Simulation summary

We ran HSE06 on r²SCAN geometries on a Zn atom (bonded to 4 O; 2.87 Å from the defect) at interstitial H (charge +1; as a hydroxyl; nearest metals Zn at 2.4 Å, Zn at 2.4 Å, Zn at 2.4 Å, Ga at 2.6 Å and Zn at 2.8 Å) in amorphous Ga-Zn oxide (Ga:Zn = 1:2) (remark: such values missed their lab check; a learned potential made the glass; includes a lasting rearrangement of the glass) and found that its ⁶⁷Zn quadrupole coupling C_Q (eQV_zz/h) is 27.2 MHz. When an O atom (bonded to 2 In, 1 Ga and 1 Zn; 3.07 Å from the defect) at an O vacancy holding one H (charge +1; as H on metal; the missing O was bonded to 2 Ga and 1 Zn; nearest metals Ga at 1.8 Å, Zn at 1.9 Å, Ga at 2.8 Å, Ga at 3.2 Å and In at 3.5 Å) in a-InGaZnO (In:Ga:Zn = 10:1:1) is calculated with DFT (r2SCAN) (remark: not checked against measurements; a learned potential made the glass; without the cell's charged background, about 0.2 eV higher per unit of positive charge; with the core hole its sign may differ), the initial-state O 1s core-level binding energy shift relative to the O average in the defect-free film is -0.16 eV and the O 1s BE shift (initial state only, same atom, defective minus pristine) is -0.10 eV. We ran harmonic transition-state theory on rev-vdW-DF2 on the reaction of Al(N(CH3)2)3* with NiCl2* to form Al(N(CH3)2)3Cl* and NiCl* on Al-terminated NiAl(100) (remark: this method missed its lab check on barriers; close to its periodic image, so may depend on the cell's size) and found that its log10 of the forward rate constant in site⁻¹ s⁻¹ at 200 °C and unit coverages is 1.9, its log10 of the forward rate constant in site⁻¹ s⁻¹ at 300 °C and unit coverages is 3.7, its log10 of the forward rate constant in site⁻¹ s⁻¹ at 400 °C and unit coverages is 4.9 and its log10(k_rev/s⁻¹) at 300 °C, per site at unit coverages is 6.5. We ran PBEsol on HSE06 geometries on a Si dangling bond (backed by two Ge and one O) with B in place of the Si (charge 0; 0.9 Å into the Si0.75Ge0.25 from the Si0.75Ge0.25/SiO2 interface at the channel's lower face; nearest its centre are B at 0.0 Å, O at 1.3 Å and Ge at 2.1 Å) in a stack of HfO2/SiO2/Si0.75Ge0.25(001) (channel strained to Si) (remark: atoms' shifts narrowly missed their lab check; one small model of the interface; the alloy is an ordered stand-in) and found that its defect-induced Si 2p core-level binding energy shift (initial-state approximation, mean of 2 atoms at 3.8 Å from the defect centre, higher-valued of 2 groups there) is 0.02 eV, its defect-induced O 1s core-level binding-energy shift without final-state effects, for an individual atom 3.9 Å from the defect centre is 0.12 eV, its defect-induced Ge 2p core-level binding-energy shift without final-state effects, for an individual atom 3.9 Å from the defect centre is -0.05 eV, its defect-induced Si 2p core-level binding-energy shift without final-state effects, for an individual atom 4.0 Å from the defect centre is 0.08 eV, its defect-induced Si 2p core-level binding-energy shift without final-state effects, for an individual atom 4.1 Å from the defect centre is 0.07 eV and its defect-induced O 1s core-level binding-energy shift without final-state effects, for an individual atom 4.4 Å from the defect centre is 0.02 eV.